r²SCAN run on LuTaO4 (Cmc21, orthorhombic), +3% uniaxial deformation along [001] finished: longest Ta bond length in the first coordination shell = 2.166 angstrom, average lateral strain = -0.651 %